Formula, Case, Method, Distance between Fe and its 3 nearest Si neighbours [Å], Fe–Si bond-stretching force constant (3 nearest Si neighbours) [eV/Å²], Distance between Fe and its 3 nearest C neighbours [Å], Fe–C bond-stretching force constant (3 nearest C neighbours) [eV/Å²], 4th to 6th shortest Fe–C interatomic distance [Å], Fe–C stretching force constant for the 4th to 6th nearest C atoms [eV/Å²]
4H-carborundum, "Fe in an interstitial position, 4H polytype, charge state +2", HSE06, 2.10, 13.5, 2.11, 6.3, 2.17, 4.1